[r2SCAN+SOC] rhombohedral NbTa3V3 (R-3, rhombohedral) (remark: doubtful: it includes the strain energy of another functional's geometry): ΔE_f = 0.03 eV atom⁻¹
[PBEsol+D3] alpha-quartz GeO2 (P3121) (remark: doubtful: it includes the strain energy of another functional's geometry): ΔE_f = -1.65 eV atom⁻¹; vs experimental value: formation enthalpy = -131.7 kcal/mol (quartz type)
[AM05] V5Ru (Cmmm) (remark: doubtful: it includes the strain energy of another functional's geometry): ΔE_f = -0.20 eV atom⁻¹
[r²SCAN] Au5AgZn4 (P4/mmm): ΔE_f = -0.20 eV atom⁻¹
[SevenNet-0 (machine-learned potential)] tetragonal Ge2Mo3Si4 (I4/mmm, tetragonal): ΔE_f = -0.42 eV atom⁻¹
[vdW-DF2] InSbNb2O8 (C2) (remark: doubtful: it includes the strain energy of another functional's geometry): ΔE_f = -2.36 eV atom⁻¹
[LAK] Mg4NbSbAs6 (Cm) (remark: doubtful: it includes the strain energy of another functional's geometry): ΔE_f = -0.35 eV atom⁻¹
[SevenNet-l3i5+D3(BJ) (machine-learned potential)] tetragonal ClHLi2O (P4mm, tetragonal), free-standing 2D crystal, number of layers: 1: ΔE_f = -1.63 eV atom⁻¹
[HSE06] FeCoPt (I4mm) (remark: doubtful: it includes the strain energy of another functional's geometry): ΔE_f = -0.32 eV atom⁻¹
[r2SCAN+D3(BJ)] Mo2WZrS6Te2 (Cm): ΔE_f = -0.92 eV atom⁻¹
[r²SCAN] BaPt2Al2 (I4/mmm): ΔE_f = -1.00 eV atom⁻¹
[SevenNet-0 (machine-learned potential)] rhombohedral CaLa2O6Rh (R-3, rhombohedral): ΔE_f = -2.57 eV atom⁻¹
[PET-OMat-S (machine-learned potential)] tetragonal BiGa2Sn2 (I4/mmm, tetragonal): ΔE_f = 0.09 eV atom⁻¹
[PET-MAD-S 1.6 (machine-learned potential)] tetragonal Bi2La2PSc2 (I4/mmm, tetragonal): ΔE_f = -1.19 eV atom⁻¹
[PBEsol] orthorhombic In2PtSc (Cmcm, orthorhombic): ΔE_f = -0.68 eV atom⁻¹
[r²SCAN] monoclinic Al3Au2Cu2InTe8 (C2, monoclinic): ΔE_f = -0.37 eV atom⁻¹
[PBEsol] Cs2TlVSe4 (I-42m): ΔE_f = -0.87 eV atom⁻¹
[rev-vdW-DF2] monoclinic S2Se2VZr (P2/m, monoclinic): ΔE_f = -1.12 eV atom⁻¹
[HSE06] Y3NiIn2Ga3 (P-62m) (remark: doubtful: it includes the strain energy of another functional's geometry): ΔE_f = -0.63 eV atom⁻¹
[r²SCAN] Ge7C (Pmm2): ΔE_f = 0.27 eV atom⁻¹
[HSE06] tetragonal AgGaInNaTe4 (I-4, tetragonal): ΔE_f = -0.52 eV atom⁻¹
[HSE06] monoclinic Ag3Cd2CuS4Si2Te4 (C2, monoclinic): ΔE_f = -0.38 eV atom⁻¹
[PBEsol] tetragonal AlCu2Y3 (P4/mmm, tetragonal): ΔE_f = -0.29 eV atom⁻¹
[HSE06+D3(BJ)] CaSn2S5 (Pmmn), sheet, 1 layer (remark: doubtful: it includes the strain energy of another functional's geometry): ΔE_f = -0.90 eV atom⁻¹